First-principles data

gaseous AlCl(NMe2), name: chloro(dimethylamido)aluminium by ωB97X-D3(BJ) -> Al partial atomic charge (Hirshfeld) 0.41 e, Cl partial atomic charge (Hirshfeld) -0.23 e, sum of Hirshfeld atomic charges in the dimethylamido ligand -0.18 e, Hirshfeld spin on Al 0.81, Hirshfeld spin on Cl 0.09, spin population (Hirshfeld) on N(CH3)2 0.09
gaseous RuF6 by ωB97M(2)//PBE0-D3(BJ) -> broken-symmetry (BS) singlet energy referenced to the triplet 28.3 kJ/mol
low-density amorphous InGaZnO4 (5.53 g/cm³), O atom (bonded to 1 In, 1 Ga and 1 Zn at 1.84 to 2.04 Å), undefected host, quenched structure no. 7 by r2SCAN (remark: such values missed their lab check; a learned potential made the glass) -> ¹⁷O quadrupole coupling C_Q (eQV_zz/h) 5.69 MHz, quadrupole asymmetry parameter η 0.35
elementary step *HCN → *CH + *N on the Si/Ti-terminated (131) facet of TiSi2 (C54 structure, a < b < c) by optB88-vdW//rev-vdW-DF2 (remark: the same calculation in rev-vdW-DF2 missed its lab check) -> transition-state level on the energy profile, with the gas-phase reactant as zero -1.42 eV
dissociation step *CH3CH(CH3)NCH(O)CHNCH(CH3)CH3 → *CH3CH(CH3)NCHCHO + *CH3CH(CH3)N on the (111) facet of Ni by optB88-vdW//rev-vdW-DF2 (remark: the same calculation in rev-vdW-DF2 missed its lab check) -> activation energy (Ea) relative to the adsorbed reactant state 0.62 eV
gas-phase reaction SnCl3(OPh) → SnCl3 + OPh by PBE0-D3(BJ) -> R(Sn-O_LG) in the reactant, LG = leaving group 1.947 Å, total Wiberg-Mayer bond order to the leaving ligand 0.70, relaxed force constant of the dissociating bond 322 N/m, QTAIM charge of the leaving ligand in the reactant -0.59 e, vertical bond dissociation energy, electronic energy only 260 kJ/mol
baddeleyite-type hafnium dioxide, Co interstitial (Co_i), 0 charge state, S = 1/2, symmetry close to C1 by PBEsol on HSE06 geometries -> sum of Co atomic spin populations 1.06 electrons, sum of Hf atomic spin populations -0.11 electrons, sum of O atomic spin populations 0.06 electrons
Ta [Im-3m], Ti migration by the vacancy mechanism, on Ta's site, paired with a vacancy of Ta by r2SCAN (remark: this method missed its lab check on differences between solutes) -> activation energy of diffusion with equilibrium vacancies 3.78 eV, Q at fixed vacancy concentration 0.62 eV
SiO2 on Si(001) (model 2), O atom (bonded to 2 Si at 1.61 to 1.62 Å with an angle of 133°; 2.2 Å from the defect's centre; 5.2 Å into the amorphous SiO2 from the interface) at an O vacancy (charge 0; 3.9 Å into the amorphous SiO2 from the interface) in a stack by HSE06 ΔSCF (remark: atoms' shifts narrowly missed their lab check; one small model of the interface) -> O 1s binding energy shift relative to the average inside the defect-free amorphous SiO2 -0.26 eV
wurtzite gallium(III) nitride, Ga antisite on the N site (Ga_N), ground-state configuration in each charge state by r2SCAN (remark: not checked against measurements) -> defect relaxation volume in charge state -1 at EF = E_VBM 19.6 Å³, V_rel (q = -1, EF = CBM) 13.9 Å³, formation energy shift per percent of tensile biaxial (001) strain, q = -1, at EF = EV -291 meV/%, lowest slope of formation energy vs. tensile strain among defect orientations, uniaxial stress along [100], charge -1, Fermi level at the valence band maximum -144 meV/%, upper limit over orientations of the formation energy vs. tensile strain slope, uniaxial stress along [100], charge -1, Fermi energy at the valence band edge -75 meV/%
neutral Al atom interacting with a neutral Re atom in vacuum, lowest-lying state found, classical elastic scattering, repulsive part of the interaction, vs. relative kinetic energy by scalar-relativistic ωB97M-V (remark: not checked against measurements) -> momentum-transfer cross section at 100 eV 3.90 Å², momentum-transfer cross section at 300 eV 2.36 Å², momentum-transfer cross section at 1000 eV 1.22 Å², momentum-transfer cross section at 3000 eV 0.616 Å²
amorphous In-Ga-Zn oxide (In:Ga:Zn = 1:3:6), 84 O atoms, defect-free, quenched sample 4 by r2SCAN (remark: such values missed their lab check; a learned potential made the glass) -> overall mean magnitude of the ¹⁷O NMR quadrupolar coupling C_Q 3.49 MHz, mean oxygen-17 quadrupolar coupling magnitude C_Q for the 32 atoms with 3 metal nearest neighbours 4.86 MHz, mean oxygen-17 quadrupolar coupling magnitude C_Q for the 52 atoms with 4 metal nearest neighbours 2.65 MHz
OSG (SiCOH) with one methyl group per Si atom (modeled as Si22C22O33H66), one CH4 molecule, transition state with a closest contact of 2.06 Å between two H atoms, at the bottleneck of one cell, centered 1.88 Å from the nearest atom of the glass before insertion by r2SCAN+rVV10 (remark: the glass is a bond-switching model; what the saddle joins is unconfirmed; the top is approximate, as no saddle converged) -> 13th highest harmonic frequency of the guest (host atoms fixed) 140 cm⁻¹, 14th highest harmonic frequency of the guest (host atoms fixed) 100 cm⁻¹
Al6Re [Cmcm], interstitial C by r2SCAN + defect scattering theory (remark: not checked against measurements; only the initial slope, as a whole at.% may add far less; a host atom left its site as it relaxed) -> direction-averaged residual resistivity per atomic percent in the dilute limit 97.0 μΩ cm per at.%, dilute-limit defect resistivity per at.% for current along a 152 μΩ cm per at.%, b-axis residual resistivity per atomic percent in the dilute limit 75.8 μΩ cm per at.%, dilute-limit defect resistivity per at.% for current along c 63.1 μΩ cm per at.%
interstitial N inside the layer in free-standing monolayer ZrNCl (β) by HSE06 (remark: not checked against measurements) -> binding energy of the free neutral atom to the sheet (positive if bound) 1.08 eV
the reaction AlH2(N(CH3)2)* → AlH2* + N(CH3)2* on Mo(110) by r2SCAN+rVV10//rev-vdW-DF2 (remark: the same calculation in rev-vdW-DF2 missed its lab check) -> activation energy (Ea) relative to the adsorbed reactant state 0.53 eV, transition-state level on the energy profile, with the gas-phase reactant as zero -3.05 eV